compound & symmetry & system & theory & remark & result \\
\hline
ordered Sn0.5Si0.5O2 & I-4 & under 2.5 GPa pressure & DSH & - & calculated smallest direct gap 7.936 eV \\
Pb2CdSnSe4 & R3m & +0.8% [0001] uniaxial strain & DD-PBE0 & - & calculated band-gap energy 0.5 eV \\
Sc2InC & R3m & - & DFT-LDA & - & density of states N(E) averaged over approximately E_F ± 0.2 eV 0.652 states/eV per atom; average band velocity magnitude at E_F 2.928 10⁵ m/s \\
CaMnTe2O8 & C2/m & - & optB88-vdW & - & magnetization M 0.2 μB per atom \\
Zr2Ag3 & P4/nmm & - & GGA-PBEsol & - & cell volume per atom 19 Å³/atom \\
Mg3CdAs8 & C222 & - & GLLB-SC & - & calculated band-gap energy 1.7 eV \\
Rb2PdTeSe & Imm2 & - & r2SCAN meta-GGA & without LO-TO splitting & highest phonon wavenumber at q = 0 (without LO–TO splitting) 211 cm-1 \\
Ba4Ag2AsP & P2/m & - & r2SCAN meta-GGA & without LO-TO splitting & highest phonon wavenumber at q = 0 (without LO–TO splitting) 197 cm-1 \\